gaseous MnCp(CO)2(NH3)⁺, doublet, cation of: amminedicarbonyl(cyclopentadienyl)manganese
functional: ωB97M-V//ωB97X-D3(BJ)
electronic energy of the sextet relative to the doublet: 0.47 eV

hydroxylated Al$_2$O$_3$(0001) of the α phase, with 15.3 bridging OH groups per nm², reaction O-H* + SiMe(OMe)3 → O-SiMe(OMe)2* + MeOH (first ligand exchange), 1.37 nm² supercell
functional: HSE06-D3(BJ)//r²SCAN+rVV10
computed gap of the thin slab with its surface states (before the step): 5.60 eV
highest occupied level of the slab (before the step, relative to vacuum): -6.36 eV
lowest unoccupied level of the slab (before the step, relative to vacuum): -0.76 eV
computed gap of the thin slab with its surface states (after the step, with any gaseous product gone): 5.51 eV
highest occupied level of the slab (after the step, with any gaseous product gone, relative to vacuum): -6.17 eV
lowest unoccupied level of the slab (after the step, with any gaseous product gone, relative to vacuum): -0.65 eV

amorphous In-Ga-Zn-O (In:Ga:Zn = 1:1:4), O atom (bonded to 1 Ga and 2 Zn; to 1 Ga and 3 Zn without the defect; 3.80 Å from the defect) at interstitial H (charge -1; as a hydroxyl; nearest metals Zn at 2.5 Å, Zn at 2.5 Å, In at 2.7 Å, Zn at 2.7 Å and Zn at 2.8 Å)
functional: DFT-r2SCAN
remark: such values missed their lab check; a learned potential made the glass; metals trap two of the electrons, and in HSE06 such forms are almost never as stable as charge +1; includes a lasting rearrangement of the glass
quadrupole coupling C_Q of ¹⁷O: -4.62 MHz
field-gradient asymmetry η: 0.37

Hf(MeCp)2(NH) adsorbed on Hf/N-terminated HfN(100)
functional: rev-vdW-DF2
remark: an adsorbate's ring lies on the surface, and has nearly left its metal
net Bader charge on the adsorbate: -1.09 e
work function change on adsorption (one adsorbate per 1.54 nm²): -0.12 eV
highest harmonic wavenumber of the adsorbate: 3416 cm-1

indium gallium oxide (amorphous, 1 In per 2 Ga), O atom (of those within 4 Å) whose 1s level changes most at an O vacancy holding one H (charge -1; with two electrons trapped on metals)
functional: LAK ΔSCF on r²SCAN geometries
remark: not checked against measurements; a learned potential made the glass; without the cell's charged background, about 0.2 eV higher per unit of positive charge; some sites may ionize in a larger cell; some sites aren't minima in HSE06; some sites include a lasting rearrangement of the glass; most sites are probably less stable than at charge +1
core-level O 1s binding-energy shift (relative to its element's mean in the defect-free film, mean over 25 sites): -0.25 eV
core-level O 1s binding-energy shift (relative to its element's mean in the defect-free film, lowest of 25 sites): -1.13 eV
core-level O 1s binding-energy shift (relative to its element's mean in the defect-free film, highest of 25 sites): 0.67 eV
core-level O 1s binding-energy shift (relative to its element's mean in the defect-free film, mean over the 5 sites where it's bonded to 3 Ga): 0.27 eV
core-level O 1s binding-energy shift (relative to its element's mean in the defect-free film, mean over the 6 sites where it's bonded to 2 In and 1 Ga): -0.85 eV
core-level O 1s binding-energy shift (relative to its element's mean in the defect-free film, mean over the 3 sites where it's bonded to 2 In and 2 Ga): -0.25 eV

HfZrO4 (Pc), Al on Zr's site next to Y on Hf's site, polar orthorhombic phase, Hf and Zr in alternate (001) planes, charge -1, spin 1/2, about C1 symmetry, nucleus: Al with 6 O at 1.92 to 2.01 Å, part of the defect, 1.92 Å from the atom with the most spin
functional: r²SCAN on HSE06 geometries
remark: this charge is never the stable one; the isotropic part lacks core polarization
isotropic ²⁷Al hyperfine coupling a: -25.6 MHz
axial ²⁷Al hyperfine coupling b (A∥ = a + 2b): 0.88 MHz

gallium arsenide (GaAs), vanadium-for-gallium substitution, charge 0, spin 1, about Td symmetry, nucleus: V with 4 As at 2.47 Å, part of the defect and with the most spin
functional: r²SCAN on HSE06 geometries
remark: not checked against measurements
quadrupole coupling eQVzz/h of ⁵¹V: 0.00 MHz

one Br atom on free-standing graphene with a four-atom hole (one C and its three neighbours), position: landing site
functional: r²SCAN+rVV10
remark: within the noise
harmonic wavenumber of the guest with the sheet held still (2nd highest mode): 90 cm-1
harmonic wavenumber of the guest with the sheet held still (3rd highest mode): 68 cm-1

CHOH on CO-precovered Ir(111) (3.9 CO/nm²), surface cell area 1.03 nm²
functional: RPBE//rev-vdW-DF2
remark: the same calculation in rev-vdW-DF2 missed its lab check on clean surfaces
formation energy (against CH4(g), H2O(g) and H2(g)): 1.93 eV
change in adsorption energy from the clean surface (positive if weaker): 0.37 eV

non-crystalline Ga$_2$O$_3$, Ga atom (bonded to 4 O; 3.41 Å from the defect) at an O vacancy holding one H (charge +1; as H on metal; the missing O was bonded to 3 Ga; nearest metals Ga at 2.0 Å, Ga at 2.0 Å, Ga at 2.2 Å, Ga at 3.1 Å and Ga at 3.3 Å)
functional: LAK on r²SCAN geometries
remark: such values missed their lab check; a learned potential made the glass
quadrupole coupling C_Q of ⁷¹Ga: 19.6 MHz

rhodium aluminide (RhAl) (Pm-3m, cubic), V_Rh–I complex, I with 8 Al and 6 Rh neighbors
functional: DFT-r2SCAN
remark: rough, from a coarse k-mesh
relaxation volume: 16.7 Å³

Cu (Fm-3m), Rh-N pair (Rh on Cu's site and interstitial N), 108-site supercell
functional: DFT-r2SCAN
remark: not checked against measurements; only an order of magnitude, with no vibrational entropy
log10 of the equilibrium pairing constant (the pairs' concentration over the product of the lone atoms', all per host atom, in dilute solution at 100 °C): 2.4
log10 of the equilibrium pairing constant (the pairs' concentration over the product of the lone atoms', all per host atom, in dilute solution at 400 °C): 1.9

a-HfO$_2$ (6.7 OH/nm²), C atom (in a molecule with no bond to the surface; bonded to 2 C; one of 2 alike) of intact adsorbed 3-hexyne, areal coverage of 0.84 per square nanometer
functional: HSE06 ΔSCF on r²SCAN+rVV10 geometries
remark: not checked against measurements; one small patch, and a learned potential made the glass
core-level C 1s binding-energy shift (relative to C bonded to 2 C in gaseous hexyne): -0.66 eV

α-cristobalite SiO$_2$(101) with a single-silanol density of 4.9 nm⁻², reaction Zr-O-H* + LaCp3 → Zr-O-La(C5H5)2* + CpH (next cycle's ligand exchange; following O-H* + ZrCl4 → O-ZrCl3* + HCl and then O-ZrCl3* + H2O → O-ZrCl2(OH)* + HCl and then O-ZrCl2(OH)* + H2O → O-ZrCl(OH)2* + HCl and then O-ZrCl(OH)2* + H2O → O-Zr(OH)3* + HCl; the grafted Zr is bonded to one O and one OH of the surface), 1.63 nm² supercell
functional: r²SCAN+rVV10
computed gap of the thin slab with its surface states (before the step): 6.41 eV
computed gap of the thin slab with its surface states (at the transition state): 3.27 eV
computed gap of the thin slab with its surface states (after the step, with any gaseous product gone): 3.82 eV

indium gallium oxide (amorphous, 2 In per 1 Ga), In atom (neighbours O at 1.99, 2.03, 2.07 and 2.22 Å; nearest metal Ga at 3.00 Å; 2.51 Å from the defect) at an O vacancy (charge +2; the missing O was bonded to 3 In; nearest metals In at 2.2 Å, In at 2.3 Å, In at 2.5 Å, In at 3.4 Å and In at 3.4 Å)
functional: LAK on r²SCAN geometries
remark: such values missed their lab check, which had only other elements; a learned potential made the glass
quadrupole coupling C_Q of ¹¹⁵In: 465 MHz
field-gradient asymmetry η: 0.36

indium gallium oxide (amorphous, 1 In per 5 Ga), O atom (bonded to 3 Ga; 1.82 Å from the defect) at an O vacancy holding one H (charge +1; as H on metal; the missing O was bonded to 3 Ga; nearest metals Ga at 1.8 Å, Ga at 2.0 Å, Ga at 2.1 Å, Ga at 3.1 Å and Ga at 3.6 Å)
functional: LAK on r²SCAN geometries
remark: such values missed their lab check; a learned potential made the glass
quadrupole coupling C_Q of ¹⁷O: 5.51 MHz

intermediate of the gas-phase ligand exchange ScCp2Cl + AlH3 → ScHCpCl + AlH2Cp, singlet, with both the reactant and the product bonds
functional: ωB97M-V//ωB97X-D3(BJ)
remark: not checked against measurements
enthalpy at 298 K relative to the separated reactants: -74.5 kJ/mol

amorphous In-Zn oxide (In:Zn = 2:1), O atom (bonded to 3 In and 1 Zn at 1.94 to 2.20 Å), defect-free, quenched sample 6
functional: LAK on r²SCAN geometries
remark: such values missed their lab check; a learned potential made the glass
quadrupole coupling C_Q of ¹⁷O: 2.10 MHz

amorphous In-Ga-Zn oxide (In:Ga:Zn = 2:1:2), O atom (of a hydroxyl; neighbours Zn at 2.03 Å (which has 5 O), Zn at 2.20 Å (4 O), In at 2.28 Å (5 O); H at 0.968 Å; 0.97 Å from the defect) at interstitial H (charge +1; as a hydroxyl; nearest metals Zn at 2.5 Å, Zn at 2.6 Å, In at 2.8 Å, In at 2.8 Å and In at 3.2 Å)
functional: r²SCAN with half a core hole
remark: such values missed their lab check; a learned potential made the glass; includes a lasting rearrangement of the glass
shift of the onset of the O K-edge absorption (relative to the same atom without the defect): 1.31 eV
shift of the centroid of the O K-edge absorption (relative to the same atom without the defect): 1.04 eV

monoclinic ZrO2 (P21/c), N on O's site next to Sc on Zr's site, charge +4, at a 3-fold site of O, C1 symmetry
functional: RPBE at r²SCAN's lattice
remark: the structure may be metastable in r2SCAN
mean distance from N to 2 O neighbours (for the defect's N, 72-site cell, one k-point): 1.405 Å

indium zinc oxide (amorphous, 1 In per 2 Zn), O atom (bonded to 2 In and 1 Zn; to 3 In and 1 Zn without the defect; 3.26 Å from the defect) at an O vacancy (charge 0; the missing O was bonded to 2 In and 2 Zn; nearest metals In at 1.7 Å, Zn at 2.1 Å, Zn at 2.4 Å, In at 2.6 Å and Zn at 3.2 Å)
functional: DFT-r2SCAN
remark: not checked against measurements; a learned potential made the glass; it may ionize in a larger cell; with the core hole its sign may differ
initial-state O 1s binding-energy shift (relative to its element's mean in the defect-free film): -0.09 eV
initial-state O 1s binding-energy shift (relative to the same atom without the defect): 0.07 eV

Al/Ru-terminated RuAl(110) with adsorbed CHNC(CH$_3$)NC
functional: rev-vdW-DF2
remark: this method missed its lab check
formation energy (against CH4(g), NH3(g) and H2(g)): 4.14 eV

Al-doped rutile TiO$_2$ with 2 Al replacing Ti and 1 O vacancy per 8 formula units, coherent (110) epitaxy on IrO$_2$, most stable of the configurations tested, Cm, axes in the ideal rutile setting with a ≤ b
functional: DFT-PBEsol
remark: not checked against measurements; the film keeps a shear from its dopants' order
lattice constant a: 4.454 Å
lattice constant b: 4.454 Å
lattice constant c: 3.155 Å

loss of one F atom from adsorbed MoO$_2$F$_2$ to the Mo(110) surface, leaving MoO$_2$F* and F*, at a CH$_3$ precoverage of 7.1 per nm², surface cell area 1.12 nm²
functional: harmonic transition-state theory on optB88-vdW//rev-vdW-DF2
remark: the same calculation in rev-vdW-DF2 missed its lab check on clean surfaces' barriers; the barrier may be too high, as the path starts above the reactants' lowest state; the saddle has no imaginary mode on a rigid slab; may be too fast, as any rise to the separated fragments isn't counted
log10 of the forward rate constant in s⁻¹ (200 °C): 3.1
log10 of the forward rate constant in s⁻¹ (300 °C): 4.8
log10 of the forward rate constant in s⁻¹ (400 °C): 6.0
log10 of the reaction probability per collision from the gas (300 °C, if the layer doesn't block it): 0.0